Task: estimate the HSE result for trigonal In3AlP3As (space group #156).
Answer: calculated smallest valence-to-conduction band gap at the same k-point 1.395 eV